First-principles data

r2SCAN+rVV10 predicts that the zinc beryllium selenide ZnBe2Se3 (space group No. 44) has a net magnetization of 0.00 μB per atom.
r²SCAN predicts that the zirconium gallium nitride Zr3GaN (space group No. 221) has a net magnetization of 0.00 μB per atom.
r²SCAN gives RhPt (space group R-3m) a net magnetization of 0.00 μB per atom.
r2SCAN+rVV10 predicts that Pb10Hf3Sn7O30 (space group R3) has a net magnetization of 0.00 μB per atom.
r²SCAN gives the yttrium gallium phosphide Y2GaP (space group No. 63) a net magnetization of 0.00 μB per atom.
r²SCAN predicts that ordered Hf0.75Ti0.25NiGe (space group No. 215) has a net magnetization of 0.00 μB per atom.
r²SCAN gives the titanium aluminum germanide Ti2AlGe3 (space group No. 38) a net magnetization of 0.00 μB per atom.
r²SCAN gives TiSiSe (space group P4/nmm) a net magnetization of 0.00 μB per atom.
r2SCAN+rVV10 gives CaZrTiN3 (space group P3m1) a net magnetization of 0.00 μB per atom.
r2SCAN+D4 gives the hafnium nitride Hf5N4 (space group No. 164) a net magnetization of 0.00 μB per atom.
r²SCAN predicts that K2TaSbO6 (space group P23) has a net magnetization of 0.00 μB per atom.
r²SCAN predicts that KBaHfTaO6 (space group F-43m) has a net magnetization of 0.00 μB per atom.
r²SCAN gives dihafnium nitride (space group No. 136) a net magnetization of 0.00 μB per atom.
HSE predicts that the barium gallium niobium nitride Ba2GaNbN4 (space group No. 36) has a net magnetization of 0.00 μB per atom.
r2SCAN+rVV10 predicts that ordered In0.25Ga0.75S (space group No. 194) has a net magnetization of 0.00 μB per atom.
r²SCAN predicts that LiSbS2 (space group R-3m) has a net magnetization of 0.00 μB per atom.
r²SCAN predicts that hafnium sesquioxide (space group No. 115) has a net magnetization of 0.00 μB per atom.
r²SCAN gives KBe4As3 (space group P4/mmm) a net magnetization of 0.00 μB per atom.
r²SCAN gives ordered RuGe0.4375Si0.5625 (space group No. 146) a net magnetization of 0.00 μB per atom.
r2SCAN+rVV10 predicts that ZnInAsTe (space group No. 160) has a net magnetization of 0.00 μB per atom.
r²SCAN predicts that Tb12P3Se10 (space group R3) (remark: 4f moments left out) has a net magnetization of 0.00 μB per atom.
r2SCAN+rVV10 predicts that Y3SiSe2 (space group Immm) has a net magnetization of 0.00 μB per atom.
r²SCAN predicts that TlSbP2S6 (space group P21) has a net magnetization of 0.00 μB per atom.
r²SCAN gives Mn10FeGe9N20 (space group No. 82) a net magnetization of 0.10 μB per atom.
GGA-PBEsol gives the lithium platinum aluminum oxide Li2PtAl3O6 (space group No. 166) a net magnetization of 0.00 μB per atom.
r2SCANh gives Li5Cu3Ti3GeO12 (space group No. 2) a net magnetization of 0.00 μB per atom.
r²SCAN predicts that GeSi (space group R-3m) has a net magnetization of 0.00 μB per atom.
r²SCAN gives calcium hafnium oxide (space group No. 148) a net magnetization of 0.00 μB per atom.
r2SCAN+rVV10 gives Ba2AgBi (space group Fm-3m) a net magnetization of 0.00 μB per atom.
r2SCANh predicts that the zinc zirconium titanium nitride Zn3ZrTi2N6 (space group No. 36) has a net magnetization of 0.00 μB per atom.
GGA-PBEsol predicts that the scandium zirconium carbide Sc2ZrC4 (space group No. 123) has a net magnetization of 0.00 μB per atom.
HSE06+D3 predicts that lead diiodide (space group No. 194) has a net magnetization of 0.00 μB per atom.